Hf2In7C (R-3m)
functional: DFT (r2SCAN)
calculated band gap: 0.00 eV

TaRb3S4 (Pnma)
functional: DD-r2SCANH with spin-orbit coupling
calculated band gap: 5.02 eV

SmAgTiO4 (P-421m)
functional: DFT (r2SCAN)
density ρ: 6.84 g cm⁻³
E_compound − E_competing phases: 72 meV/atom

Ca2LiNS (P4/mmm), gap: own, wavelength: 589, thickness: 500
functional: r2SCAN with independent particles and r2SCAN's gap, where absorption reaches 1 per μm
optical absorption edge taken at α = 1 μm⁻¹: 1.57 eV

Ca3PN (Pm-3m)
functional: r2SCAN+rVV10
net magnetic moment μ: 0.00 μB/atom

ordered Cs0.5Rb0.5MgH3 (Fm-3m)
functional: DFT (r2SCAN)
density ρ: 3.12 g cm⁻³
E_coh per atom: 2.19 eV per atom

HgRbBr3 (R-3c)
functional: r2SCAN+rVV10
ΔEf: -1.12 eV per atom

Cd2O5S (C2/m)
functional: r2SCAN+D4
net magnetic moment μ: 0.00 μB/atom

HgNiF6 (R-3m)
functional: DFT (r2SCAN)
calculated band gap: 1.92 eV

GaMgLi2 (F-43m)
functional: DFT (r2SCAN)
cell volume per atom: 17.1 Å^3/atom

PtPd2H2 (Imm2)
functional: DFT (r2SCAN)
ΔEf: -0.06 eV per atom

GaMnMoC (P63mc)
functional: r2SCAN, from the Fermi surface
average plasma frequency ωp: 2.97 eV